Simulation summary

Q: What does HSE06 on r2SCAN geometries give for an O atom (bonded to 1 In and 2 Ga; 3.26 Å from the defect) at an O vacancy (charge +2; the missing O was bonded to 2 Ga and 2 Zn; nearest metals Zn at 1.8 Å, Zn at 2.5 Å, Ga at 2.5 Å, Ga at 2.6 Å and Zn at 3.5 Å) in a-InGaZnO4 (low density, 5.24 g/cc) (remark: such values missed their lab check; a learned potential made the glass; includes a lasting rearrangement of the glass)?
A: The electric quadrupole coupling constant C_Q of the O-17 nucleus is 5.71 MHz.